First-principles data

At the PET-MAD-S 1.6 (machine-learned potential) level, the (100) surface of YScGa (space group P4/nmm) (12.7 Å film) shows a surface energy γ of 1.3 J/m^2. At the MACE-MPA-0 (machine-learned potential) level, Pb_Ga in GaPTa4 (space group P4/mcc, tetragonal) (1 of 4 replaced) shows a substitution energy of 3.2 eV. At the GGA-PBEsol level, HgTe4Zn3 (space group Pmm2, orthorhombic) shows a θ_D from the mean sound velocity of 196.4 K. According to r²SCAN+D3(BJ)-ATM, the B6Sc2Ti (10-10) surface (space group P6/mmm, hexagonal) (thickness t = 13.9 Å) has a surface energy γ of 3.3 J/m^2. At the GGA-PBEsol level, W_Sc in FeScZr2 (space group Pnma, orthorhombic) (doped with 12.5% tungsten) shows an electronic density of states near the Fermi level (within about 0.4 eV) of 1.111 states/eV per atom. According to optB88-vdW, the Pt4Rh3Ru2 (100) surface (space group C2/m, monoclinic) (thickness t = 21.8 Å) has a calculated energy gap of 0.0 eV. At the mTASK level, GaNi8Pt2 (space group C2/m, monoclinic) shows a net magnetization of 0.6 Bohr magnetons per atom. At the PET-OMAD-S (machine-learned potential) level, Ag2Pd2Zn (space group I4/mmm, tetragonal) shows a bulk elastic modulus of 141 GPa. According to HSE, Ga3Pd2Sc6Sn (space group I4mm, tetragonal) has a formation energy per atom of -0.8 eV per atom. According to r²SCAN, Al_Co in CoFeGaRu (space group F-43m, cubic) (1 of 8 replaced) has a unit cell dimension a of 5.865 Å, an average distance from the impurity site to the 8 nearest atoms of 2.618 Å and a ΔV_atom/V_atom of 1.026 %. At the GGA-PBEsol level, O_N in molybdenum mononitride (space group P63/mmc, hexagonal) (doped with 6.25% oxygen) shows an electronic density of states near the Fermi level (within about 0.4 eV) of 0.454 states/eV per atom. According to r²SCAN+SOC, a neutral Zn vacancy (site 1 of 4) in SrCa3Zn8 (space group P3m1) (36-atom cell, from the pure elements) has a defect formation energy of 1.6 eV. At the HSE level, neutral Rh_In in InPRh2 (space group Pmmn, orthorhombic) (periodic cell with 32 atoms) shows an electronic density of states near the Fermi level (within about 0.4 eV) of 0.294 states/eV per atom. At the GGA-PBEsol level, AgHg2InS4 (space group Cm, monoclinic) shows a calculated energy gap between occupied and unoccupied states of 0.000 eV. According to r²SCAN, Ga_Ge in L12 GeNi3 (space group Pm-3m, cubic) (doped with 12.5% gallium) has an electronic density of states near the Fermi level (within about 0.4 eV) of 0.721 states/eV per atom. According to HSE, Sc_Pt in Pt2Sn3 (space group P63/mmc, hexagonal) (doped with 25% scandium) has an electronic density of states near the Fermi level (within about 0.4 eV) of 0.297 states/eV per atom. At the LDA level, P_As (site 3 of 3) in Al6As5Sb (space group P-4m2, tetragonal) (1 of 20 replaced) (remark: doubtful: it includes the strain energy of another functional's geometry) shows a substitution energy of -0.2 eV. At the r²SCAN level, Ti substituting for Zr (site 1 of 2) in HfZr4C5 (space group C2/m) (1 in 12) shows a substitution energy of 0.6 eV. At the HISS level, Fe4TaV (space group F-43m, cubic) shows an electronic density of states near the Fermi level (within about 0.4 eV) of 0.276 states/eV per atom, a DOS spin polarization near E_F of 22.98 % and a maximum local spin moment of 2.807 μ_B. According to HSE, neutral Ir_i in AsIrTe (space group P21/c, monoclinic) (vs. pure elements, 24 atoms/cell) (remark: doubtful: it includes the strain energy of another functional's geometry) has a defect formation energy of 3.3 eV. According to HSE, F6PbPd (space group R-3m, rhombohedral) has a calculated direct gap E_g,dir of 3.948 eV. According to HSE, neutral Va_Cs (next to 7 Au) in AgAu3Cs4 (space group Pmm2, orthorhombic) (periodic cell with 32 atoms) (remark: doubtful) has a net spin magnetisation per cell of 0.250 μ_B and a maximum local spin moment of 0.014 μ_B. According to vdW-DF-C09, YTi2Co3 (space group P4/mmm) has an electronic density of states near the Fermi level (within about 0.2 eV) of 0.891 states/eV per atom. At the HSE06+D3(BJ) level, a 2D form of NbSeTe (space group R3m, rhombohedral) (1 monolayer) shows a calculated energy gap of 0.0 eV. According to r²SCAN, Ag3O3P (space group R3c, rhombohedral) has a ρ of 7.023 g/cc, an average nearest-neighbor distance of 1.930 Å, a unit cell dimension a of 8.004 Å, a unit cell dimension c of 10.29 Å and an average nearest-neighbor distance around P (CN = 3) of 1.561 Å. According to r²SCAN, Co2Ni3 (space group I4/mmm, tetragonal) has a net magnetization of 1.2 Bohr magnetons per atom. At the LDA level, InScAl2O6 (space group Cm) shows a harmonic mean of the directional hole effective masses of 2.741 m0. According to GGA-PBEsol, the Cu2InIrSc4 (11-20) surface (space group R-3m, rhombohedral) (thickness t = 9.3 Å) has an electronic density of states near the Fermi level (within about 0.2 eV) of 0.792 states/eV per atom. At the vdW-DF3-opt1 level, the (100) surface of Rh2ZnIn2 (space group P4/mbm) (13.0 Å film) (remark: doubtful: it includes the strain energy of another functional's geometry) shows a surface energy γ of 1.8 J/m^2. According to PET-MAD-S 1.6+D3(BJ) (machine-learned potential), the germanium (100) surface (space group P42/mnm, tetragonal) (d_slab = 11.2 Å, hydrogen termination) has an excess energy per unit surface area vs. the bulk and free H2 molecules of 0.411 J/m^2. According to rev-vdW-DF2, Ga_Si (next to 3 Hf and 6 Pt) in Hf3Pt4Si4 (space group C2/m, monoclinic) (1 of 12 replaced) has an electronic density of states near the Fermi level (within about 0.4 eV) of 0.332 states/eV per atom. According to GGA-PBEsol, the (11-20) surface of Ti4CuAl3 (space group R3m) (4.3 Å film) has an electronic density of states near the Fermi level (within about 0.2 eV) of 1.152 states/eV per atom.